DFT results

At the rSCAN level, Ga4NAs2Sb [I-42m] (at 0.5 GPa) shows a calculated band gap of 0.61 eV. At the GGA-PBEsol level, Ti6CuSn2 [P-62m] shows a density of states within about 0.2 eV of the Fermi energy of 1.067 states/eV per atom, a Voigt–Reuss–Hill shear modulus of 54.48 GPa, a VRH-averaged elastic modulus E of 142.7 GPa, a C11 of 204.8 GPa, a C12 of 85.83 GPa and a C13 of 106.2 GPa. At the OFR2 level, MgTaIr2 [I4/mmm] shows an E_f of -0.62 eV per atom. According to PBEsol+DMFT, ScZrRuCo [F-43m] has a highest long-lived on-site d-electron moment in the paramagnetic (PM) phase of 0.298 μB, a largest instantaneous d-shell magnetic moment of 1.461 μB and a m*/m_band of 1.434. At the rVV10 level, NbMo3Se8 [P-6m2] shows a density of states within about 0.4 eV of the Fermi energy of 0.255 states/eV per atom, a Voigt–Reuss–Hill shear modulus of 27.87 GPa, a VRH-averaged elastic modulus E of 70.31 GPa, a C11 of 152.1 GPa, a C12 of 43.90 GPa and a C13 of 14.12 GPa. According to HSE, Cd3Se2Te [Imm2] has a calculated direct band gap of 1.332 eV. According to HISS, Ag4Al3 [Immm] (-2% biaxial strain in the (001) plane) has an average volume per atom of 16.2 Å3/atom. At the GGA-PBEsol level, Ca3NiAl3Si2 [P-62m] (remark: doubtful) shows a density of states within about 0.2 eV of the Fermi energy of 0.458 states/eV per atom. At the LDA level, PbZn3Se4 [R3m] shows a directional harmonic mean hole mass ⟨1/m_h*⟩⁻¹ of 0.432 m₀. At the HSE level, CaLa2InN [P4/mmm] shows a density of states within about 0.2 eV of the Fermi energy of 0.229 states/eV per atom, a Voigt–Reuss–Hill shear modulus of 47.93 GPa, a VRH-averaged elastic modulus E of 115.8 GPa, a C11 of 132.0 GPa, a C12 of 40.31 GPa and a C13 of 36.58 GPa. At the PET-OMat-S (machine-learned potential) level, CaLaAgTe3 [P21/m] shows a Voigt–Reuss–Hill shear modulus of 18.60 GPa, a VRH-averaged elastic modulus E of 47.53 GPa, a polycrystalline Poisson's ratio ν (Hill average) of 0.278, a longitudinal sound speed in the polycrystalline material of 3.229 km s⁻¹, an isotropic aggregate V_S of 1.791 km s⁻¹ and a Debye temperature from elastic wave velocities of 187.2 K. At the PET-MAD-S 1.6 (machine-learned potential) level, Mg3Hg2Te5 [R3m] (at 1 GPa) shows a frequency of the lowest Γ-point optical mode (negative values denote imaginary frequencies) of 15.73 cm⁻¹.